r²SCAN on r²SCAN+rVV10 geometries predicts that the reaction Si-O + H2S → Si-SH + H-O of one molecule with one Si-O bond in organosilicate glass (SiCOH) with CH3/Si = 2/3 (Si27C18O45H54 model) (at one 1.62 Å bond picked as typical, with the attacked Si bonded to 4 O, and the leaving O to 2 Si at an angle of 139° to the bond) (remark: not checked against measurements; the glass is a bond-switching model) has an insertion energy of the intact molecule from the gas phase to a site beside the bond in the empty glass of -0.12 eV.
rev-vdW-DF2 on r²SCAN+rVV10 geometries gives the reaction Si-C + HCl → Si-Cl + H-C of one molecule with one Si-C bond in hydrogenated amorphous SiCN with 39 atomic percent hydrogen (simulated as Si36N22C28H54) (at one 1.85 Å bond picked as typical, with the attacked Si bonded to 1 H, 1 N and 2 C, and the leaving C to 1 H and 3 Si at angles of 106°, 110° and 116° to the bond) (remark: not checked against measurements; the glass is a bond-switching model) an insertion energy of the intact molecule from the gas phase to a site beside the bond in the empty glass of -0.17 eV.
PBE0-D3(BJ) on r²SCAN+rVV10 geometries predicts that the reaction Si-O + H2O → Si-OH + H-O of one molecule with one Si-O bond in a-SiOCN (11 at.% H, Si40O40N18C10H14 supercell) (at one 1.62 Å bond picked as typical, with the attacked Si bonded to 3 O and 1 N, and the leaving O to 2 Si at an angle of 120° to the bond) (remark: not checked against measurements; the glass is a bond-switching model) has an insertion energy of the intact molecule from the gas phase to a site beside the bond in the empty glass of -0.60 eV.